Computed values

orthorhombic manganese(III) metaphosphate (P212121, #19) by r2SCAN+U => m_e*[010] 5.3 m0
monoclinic Ge2PtS2Te2 (C2/m, #12) by r2SCAN+rVV10 => electron effective mass at 16° from the c axis 0.14 m0, m_e*[010] 0.15 m0, effective electron mass at 16° to the a* axis 0.32 m0
monoclinic strontium orthoborate (C2/m, #12) by DFT (r2SCAN) => electron effective mass at 8° from the normal to the ab plane 0.47 m0, m_e*[010] 0.67 m0, m_e* at 8° from a 0.73 m0
monoclinic CeCsGeSe4 (P21, #4) by r2SCAN+rVV10 => m_e*[010] 1.5 m0, effective electron mass at 6° to the a* axis 20 m0
Cs5RbF6 (C2/m) by DFT (r2SCAN) => effective electron mass at 13° to the a* axis 0.43 m0, electron effective mass perpendicular to that direction 0.44 m0
triclinic B10Ca5O30Sn4Ti (P-1, #2) by DFT (r2SCAN) => electron effective mass along the a axis 8.6 m0, m_e*[010] 32 m0
hexagonal Ca10O25V6 (P-6, #174) by DFT (r2SCAN) => conduction-band effective mass along c 11 m0
tetragonal Br3Fr2O2Rb5 (I4/mmm, #139) by r2SCAN+rVV10 => in-plane electron effective mass m*_ab 0.35 m0, conduction-band effective mass along c 0.38 m0
triclinic Al3Ba2FO6 (P-1, #2) by DFT (r2SCAN) => electron effective mass at 13° from [01−1] 0.45 m0, electron effective mass at 14° from [011] 0.47 m0, m_e* at 15° from a 0.50 m0
monoclinic bismuth scandate (P21/c, #14) by DFT (r2SCAN) => m_e* at 5° from a 0.53 m0, m_e*[010] 0.60 m0, electron effective mass at 5° from the normal to the ab plane 0.90 m0
orthorhombic BrMnO2Sr (Cmcm, #63) by r2SCAN+U => conduction-band effective mass along c 0.89 m0, electron effective mass along the a axis 32 m0
monoclinic K3NpSb2Te6 (C2/m, #12) by r2SCAN+rVV10 => m_e*[010] 0.44 m0, electron effective mass along the a axis 0.46 m0, conduction-band effective mass normal to the (001) plane 12 m0
α′-NaO5V2 by r2SCAN+U => m_e*[010] 12 m0
monoclinic C10H9F3N2O (P21, #4) by r2SCAN+rVV10 => m_e* at 3° from a 2.8 m0, m_e*[010] 13 m0, electron effective mass at 3° from the normal to the ab plane 23 m0
Rb4Hg3Cl10 (I4/mmm) by r2SCAN+rVV10 => in-plane electron effective mass m*_ab 0.26 m0, conduction-band effective mass along c 2.2 m0
monoclinic Ag2HfSe4Tl2 (C2/m, #12) by r2SCAN+rVV10 => m_e*[010] 0.18 m0, electron effective mass at 4° from [10−1] 0.46 m0, electron effective mass at 25° from the normal to the ab plane 1.4 m0
hexagonal B2Be2FKO6Sr (P63/m, #176) by DFT (r2SCAN) => in-plane electron effective mass m*_ab 0.65 m0, conduction-band effective mass along c 0.43 m0
rhombohedral AlH6Nd (R-3m, #166) by DFT (r2SCAN) => in-plane electron effective mass m*_ab 0.24 m0, conduction-band effective mass along c 0.93 m0
orthorhombic B2Ba4N4O (Cmce, #64) by DFT (r2SCAN) => m_e*[010] 0.83 m0, conduction-band effective mass along c 1.1 m0, electron effective mass along the a axis 8.0 m0
triclinic C16H28Cl2Pt (P-1, #2) by r2SCAN+rVV10 => m_e* at 19° from b 6.9 m0, electron effective mass at 32° from [1−11] 14 m0, electron effective mass at 5° from [10−1] 18 m0
monoclinic BaO6Se2Zn (P21/c, #14) by DFT (r2SCAN) => electron effective mass at 10° from the c axis 1.5 m0, effective electron mass at 10° to the a* axis 2.9 m0, m_e*[010] 9.6 m0
C13H10CrO5 (P-1) by r2SCAN+rVV10 => m_e* at 4° from a 15 m0, electron effective mass at 18° from the c axis 17 m0
tetragonal Bi2FrMg4Sb (P4/mmm, #123) by r2SCAN+rVV10 => in-plane electron effective mass m*_ab 0.28 m0, conduction-band effective mass along c 0.58 m0
monoclinic magnesium hydrogen selenite (P21/c, #14) by DFT (r2SCAN) => effective electron mass at 7° to the a* axis 1.3 m0, m_e*[010] 2.2 m0, electron effective mass at 7° from the c axis 3.4 m0
tetragonal Cs2FI (P4/nmm, #129) by r2SCAN+rVV10 => in-plane electron effective mass m*_ab 0.38 m0, conduction-band effective mass along c 0.51 m0
monoclinic I4MnSn (C2/m, #12) by r2SCAN+U+rVV10 => conduction-band effective mass along c 0.33 m0, m_e*[010] 0.37 m0, electron effective mass m* parallel to the reciprocal axis a* 18 m0
Rb2ScInO4 (P-3m1) by DFT (r2SCAN) => in-plane electron effective mass m*_ab 0.38 m0, conduction-band effective mass along c 1.6 m0
triclinic B4CsK2O10P (P-1, #2) by DFT (r2SCAN) => electron effective mass at 9° from [011] 0.50 m0, electron effective mass at 24° from [11−1] 0.59 m0, effective electron mass at 3° to the a* axis 0.63 m0
orthorhombic As4BaSr2 (Fdd2, #43) by r2SCAN+rVV10 => electron effective mass along the a axis 0.24 m0, conduction-band effective mass along c 1.3 m0, m_e*[010] 1.4 m0
Cs3Pr2PmS6 (C2/m) by r2SCAN+rVV10 => m_e*[010] 0.47 m0, electron effective mass along the a axis 0.47 m0, conduction-band effective mass normal to the (001) plane 0.61 m0
Cs3HgH5 (I4/mcm) by DFT (r2SCAN) => in-plane electron effective mass m*_ab 1.4 m0, conduction-band effective mass along c 0.53 m0
trigonal GeI6Mn2 (P-31m, #162) by r2SCAN+U+rVV10 => in-plane electron effective mass m*_ab 1.0 m0, conduction-band effective mass along c 2.4 m0